Calculated properties

transition-state theory with Eckart tunneling on ωB97M-V//ωB97X-D3(BJ) gives the gas-phase abstraction pathway from Ga(C2H5)3 + NH2 to Ga(C2H4)(C2H5)2 + NH3 (remark: overstated, as the saddle lies below the reactants) a common logarithm of the high-pressure limiting rate coefficient in cm³ molecule⁻¹ s⁻¹ at 100 °C of -9.2, a common logarithm of the high-pressure limiting rate coefficient in cm³ molecule⁻¹ s⁻¹ at 200 °C of -9.3, a common logarithm of the high-pressure limiting rate coefficient in cm³ molecule⁻¹ s⁻¹ at 300 °C of -9.7 and a common logarithm of the high-pressure limiting rate coefficient in cm³ molecule⁻¹ s⁻¹ at 400 °C of -10.1.

transition-state theory with Eckart tunneling on r2SCAN-D4//ωB97X-D3(BJ) predicts that the gas-phase protolysis Hf(CH3O)(NH2)3 + NH3 → Hf(NH2)4 + CH3OH (remark: the same calculation in ωB97M-V missed its lab check on rates) has a common logarithm of the high-pressure limiting rate coefficient in cm³ molecule⁻¹ s⁻¹ at 100 °C of -19.7, a common logarithm of the high-pressure limiting rate coefficient in cm³ molecule⁻¹ s⁻¹ at 200 °C of -17.6, a common logarithm of the high-pressure limiting rate coefficient in cm³ molecule⁻¹ s⁻¹ at 300 °C of -16.7 and a common logarithm of the high-pressure limiting rate coefficient in cm³ molecule⁻¹ s⁻¹ at 400 °C of -16.1.

transition-state theory with Eckart tunneling on r2SCAN-D4//ωB97X-D3(BJ) predicts that the gas-phase ligand exchange SiF4 + Si(CH3)3(N(CH3)2) → SiF3N(CH3)2 + SiF(CH3)3 (remark: not checked against measurements) has a common logarithm of the high-pressure limiting rate coefficient in cm³ molecule⁻¹ s⁻¹ at 100 °C of -24.8, a common logarithm of the high-pressure limiting rate coefficient in cm³ molecule⁻¹ s⁻¹ at 200 °C of -23.0, a common logarithm of the high-pressure limiting rate coefficient in cm³ molecule⁻¹ s⁻¹ at 300 °C of -21.7 and a common logarithm of the high-pressure limiting rate coefficient in cm³ molecule⁻¹ s⁻¹ at 400 °C of -20.8.

transition-state theory with Eckart tunneling on PBE0-D3(BJ)//ωB97X-D3(BJ) predicts that the gas-phase protolysis TaBr5 + PH3 → Ta(PH2)Br4 + HBr (remark: the same calculation in ωB97M-V missed its lab check on rates) has a common logarithm of the high-pressure limiting rate coefficient in cm³ molecule⁻¹ s⁻¹ at 100 °C of -23.9, a common logarithm of the high-pressure limiting rate coefficient in cm³ molecule⁻¹ s⁻¹ at 200 °C of -21.7, a common logarithm of the high-pressure limiting rate coefficient in cm³ molecule⁻¹ s⁻¹ at 300 °C of -20.2 and a common logarithm of the high-pressure limiting rate coefficient in cm³ molecule⁻¹ s⁻¹ at 400 °C of -19.2.

transition-state theory with Eckart tunneling on ωB97M-V//ωB97X-D3(BJ) (ωB97X-V for some structures) gives WCl6 + Al(N(CH3)2)3 → W(N(CH3)2)Cl5 + Al(N(CH3)2)2Cl (ligand exchange, gas phase) (remark: not checked against measurements) a common logarithm of the high-pressure limiting rate coefficient in cm³ molecule⁻¹ s⁻¹ at 100 °C of -16.7, a common logarithm of the high-pressure limiting rate coefficient in cm³ molecule⁻¹ s⁻¹ at 200 °C of -16.4, a common logarithm of the high-pressure limiting rate coefficient in cm³ molecule⁻¹ s⁻¹ at 300 °C of -16.1 and a common logarithm of the high-pressure limiting rate coefficient in cm³ molecule⁻¹ s⁻¹ at 400 °C of -15.9.

transition-state theory with Eckart tunneling on ωB97M-V//ωB97X-D3(BJ) predicts that the insertion reaction SiCl4 + GeH2 → GeH2ClSiCl3 in the gas phase (remark: this method missed its lab check on rates; may be far slower at low pressure) has a common logarithm of the high-pressure limiting rate coefficient in cm³ molecule⁻¹ s⁻¹ at 100 °C of -15.8, a common logarithm of the high-pressure limiting rate coefficient in cm³ molecule⁻¹ s⁻¹ at 200 °C of -15.3, a common logarithm of the high-pressure limiting rate coefficient in cm³ molecule⁻¹ s⁻¹ at 300 °C of -15.0 and a common logarithm of the high-pressure limiting rate coefficient in cm³ molecule⁻¹ s⁻¹ at 400 °C of -14.7.

transition-state theory with Eckart tunneling on ωB97M-V//ωB97X-D3(BJ) gives the gas-phase reaction WF6 + SiCl(OSiH3)3 → WClF5 + SiF(OSiH3)3 (second reactant: a molecular model of a chloride; surface modeled: silica) (remark: not checked against measurements) a common logarithm of the high-pressure limiting rate coefficient in cm³ molecule⁻¹ s⁻¹ at 100 °C of -33.2, a common logarithm of the high-pressure limiting rate coefficient in cm³ molecule⁻¹ s⁻¹ at 200 °C of -29.5, a common logarithm of the high-pressure limiting rate coefficient in cm³ molecule⁻¹ s⁻¹ at 300 °C of -27.1 and a common logarithm of the high-pressure limiting rate coefficient in cm³ molecule⁻¹ s⁻¹ at 400 °C of -25.4.

transition-state theory with Eckart tunneling on ωB97M-V//ωB97X-D3(BJ) predicts that the gas-phase ligand exchange SiBr4 + Al(C2H5)3 → SiBr3CH2CH3 + Al(C2H5)2Br (remark: not checked against measurements) has a common logarithm of the high-pressure limiting rate coefficient in cm³ molecule⁻¹ s⁻¹ at 100 °C of -26.9, a common logarithm of the high-pressure limiting rate coefficient in cm³ molecule⁻¹ s⁻¹ at 200 °C of -24.6, a common logarithm of the high-pressure limiting rate coefficient in cm³ molecule⁻¹ s⁻¹ at 300 °C of -23.0 and a common logarithm of the high-pressure limiting rate coefficient in cm³ molecule⁻¹ s⁻¹ at 400 °C of -21.9.